DFT results

an isolated W adatom at the A step of stepped Rh(111) (square microfacet) was studied in transition-state theory on r2SCAN+rVV10 with PBEsol's prefactor (remark: this method missed its lab check on barriers; the adatom is metastable, as it's lower once it enters or rearranges the surface; the slab's magnetism may be an artefact), where its jump rate per path over the step edge to the lower terrace at 25 °C equals 1.6e-10 s⁻¹, its jump rate per path over the step edge to the lower terrace at 100 °C equals 4.7e-06 s⁻¹, its jump rate per path over the step edge to the lower terrace at 250 °C equals 0.59 s⁻¹ and its jump rate per path over the step edge to the lower terrace at 400 °C equals 400 s⁻¹.

Within transition-state theory on RPBE with r2SCAN+rVV10's prefactor, one In adatom at the triangular-microfaceted B step of the Cu(111) surface (remark: the same calculation in r2SCAN+rVV10 missed its lab check on barriers) is found to have a jump rate per path over the step edge to the lower terrace at 25 °C of 8.6e+07 s⁻¹, a jump rate per path over the step edge to the lower terrace at 100 °C of 5.5e+08 s⁻¹, a jump rate per path over the step edge to the lower terrace at 250 °C of 4.5e+09 s⁻¹ and a jump rate per path over the step edge to the lower terrace at 400 °C of 1.5e+10 s⁻¹.

a single W adatom at an A step (with a square microfacet) of Ir(111) was studied in transition-state theory on r2SCAN+rVV10 (remark: this method missed its lab check on barriers), where its jump rate per path over the step edge to the lower terrace at 25 °C equals 2.1e-07 s⁻¹, its jump rate per path over the step edge to the lower terrace at 100 °C equals 0.0015 s⁻¹, its jump rate per path over the step edge to the lower terrace at 250 °C equals 37 s⁻¹ and its jump rate per path over the step edge to the lower terrace at 400 °C equals 10000 s⁻¹.

a single Fe adatom at a close-packed step of V(110) was studied in transition-state theory on RPBE with PBEsol's prefactor (remark: the same calculation in r2SCAN+rVV10 missed its lab check on barriers; the adatom is metastable, as it's lower once it enters or rearranges the surface; functionals disagree on its spin), where its jump rate per path over the step edge to the lower terrace at 25 °C equals 1.1e-07 s⁻¹, its jump rate per path over the step edge to the lower terrace at 100 °C equals 0.00094 s⁻¹, its jump rate per path over the step edge to the lower terrace at 250 °C equals 29 s⁻¹ and its jump rate per path over the step edge to the lower terrace at 400 °C equals 9100 s⁻¹.

Within transition-state theory on PBEsol with r2SCAN+rVV10's prefactor, a single Sb adatom at a B step (with a triangular microfacet) of Ag(111) (remark: the same calculation in r2SCAN+rVV10 missed its lab check on barriers) is found to have a jump rate per path over the step edge to the lower terrace at 25 °C of 5.4 s⁻¹, a jump rate per path over the step edge to the lower terrace at 100 °C of 1100 s⁻¹, a jump rate per path over the step edge to the lower terrace at 250 °C of 480000 s⁻¹ and a jump rate per path over the step edge to the lower terrace at 400 °C of 1.4e+07 s⁻¹.

a single Pt adatom at an A step (with a square microfacet) of Hf(0001) was studied in transition-state theory on PBEsol (remark: the same calculation in r2SCAN+rVV10 missed its lab check on barriers), where its jump rate per path over the step edge to the lower terrace at 25 °C equals 1.8e-11 s⁻¹, its jump rate per path over the step edge to the lower terrace at 100 °C equals 7.7e-07 s⁻¹, its jump rate per path over the step edge to the lower terrace at 250 °C equals 0.15 s⁻¹ and its jump rate per path over the step edge to the lower terrace at 400 °C equals 130 s⁻¹.

Zr adatom at a close-packed Nb(110) step was studied in transition-state theory on PBEsol (remark: the same calculation in r2SCAN+rVV10 missed its lab check on barriers), where its jump rate per path over the step edge to the lower terrace at 25 °C equals 2.1e-11 s⁻¹, its jump rate per path over the step edge to the lower terrace at 100 °C equals 8.9e-07 s⁻¹, its jump rate per path over the step edge to the lower terrace at 250 °C equals 0.17 s⁻¹ and its jump rate per path over the step edge to the lower terrace at 400 °C equals 140 s⁻¹.

an isolated Co adatom at the A step of stepped Re(0001) (square microfacet) was studied in transition-state theory on r2SCAN+rVV10 (remark: this method missed its lab check on barriers; functionals disagree on its spin), where its jump rate per path over the step edge to the lower terrace at 25 °C equals 29000 s⁻¹, its jump rate per path over the step edge to the lower terrace at 100 °C equals 1.3e+06 s⁻¹, its jump rate per path over the step edge to the lower terrace at 250 °C equals 9.3e+07 s⁻¹ and its jump rate per path over the step edge to the lower terrace at 400 °C equals 1e+09 s⁻¹.

Pd adatom at a close-packed Ta(110) step was studied in transition-state theory on PBEsol (remark: the same calculation in r2SCAN+rVV10 missed its lab check on barriers), where its jump rate per path over the step edge to the lower terrace at 25 °C equals 7.8e-08 s⁻¹, its jump rate per path over the step edge to the lower terrace at 100 °C equals 0.00060 s⁻¹, its jump rate per path over the step edge to the lower terrace at 250 °C equals 16 s⁻¹ and its jump rate per path over the step edge to the lower terrace at 400 °C equals 4500 s⁻¹.

a single Al adatom at an A step (with a square microfacet), with Mg in every second site of its edge, of Al(111) was studied in transition-state theory on PBEsol with r2SCAN+rVV10's prefactor (remark: the same calculation in r2SCAN+rVV10 missed its lab check on barriers; the adatom is metastable, as it's lower once it enters or rearranges the surface; the added element's arrangement is assumed), where its jump rate per path over the step edge to the lower terrace at 25 °C equals 0.82 s⁻¹, its jump rate per path over the step edge to the lower terrace at 100 °C equals 360 s⁻¹, its jump rate per path over the step edge to the lower terrace at 250 °C equals 370000 s⁻¹ and its jump rate per path over the step edge to the lower terrace at 400 °C equals 1.7e+07 s⁻¹.

a single Bi adatom at an A step (with a square microfacet) of Pt(111) was studied in transition-state theory on RPBE with PBEsol's prefactor (remark: the same calculation in r2SCAN+rVV10 missed its lab check on barriers), where its jump rate per path over the step edge to the lower terrace at 25 °C equals 5600 s⁻¹, its jump rate per path over the step edge to the lower terrace at 100 °C equals 280000 s⁻¹, its jump rate per path over the step edge to the lower terrace at 250 °C equals 2.4e+07 s⁻¹ and its jump rate per path over the step edge to the lower terrace at 400 °C equals 2.8e+08 s⁻¹.